First-principles data

[r²SCAN+rVV10] surface-hydroxylated (0001) α-Al2O3 (areal density of bridging OH = 15.3 nm⁻²), surface Al atom (bonded to 5 O, and to O of the adsorbate; 0.9 Å below the adsorbate-free surface's top heavy atom) beside the adsorbed product of the step OH* + CF3COOH → O2CCF3* + H2O, surface coverage 0.73 nm⁻² (remark: the product may have lower forms): distance from Al to its nearest bonded O neighbour = 1.80 Å, maximum bond distance r_max(Al–O) = 1.94 Å, bond length between surface Al and adsorbate O = 1.90 Å